{"compound": "P4S5", "space_group": "P2_1, #4", "experiment": "density = 2.17 g/cm³ (298 K)", "method": "r²SCAN+rVV10", "density [g/cm³]": 2.20, "energy above competing phases [meV/atom]": 8, "cohesive energy [eV/atom]": 3.48}
{"compound": "CuSiAsTe", "space_group": "R3m", "method": "r²SCAN+rVV10", "formation energy [eV per atom]": -0.01}
{"compound": "Al3O3N", "space_group": "R-3m", "experiment": "Al3O3N (cubic, Fd-3m): density = 3.78 g/cm³ (calculated from lattice parameter)", "method": "HSE", "calculated least direct gap [eV]": 5.90, "density [g/cm³]": 3.75, "energy above competing phases [meV/atom]": 54}
{"compound": "CaNi2Al", "space_group": "P63/mmc", "method": "r²SCAN", "volume [Å³ per atom]": 18.0}
{"compound": "Cu2HgSiS4", "space_group": "Pmn21", "system": "(010) surface", "method": "HSE06, as a correction to r²SCAN+rVV10", "ionisation energy by HSE06 at the most stable face [eV]": 5.86, "electron affinity by HSE06 [eV]": 4.18}
{"compound": "Ca12V7MoO32", "space_group": "P1", "method": "r²SCAN", "volume [Å³ per atom]": 12.8}
{"compound": "Cs2WO4", "space_group": "C2/m, #12", "method": "HSE", "calculated least direct gap [eV]": 6.55}
{"compound": "Nb7Rh6", "space_group": "R-3m, #166", "method": "r²SCAN", "bulk modulus [GPa]": 234}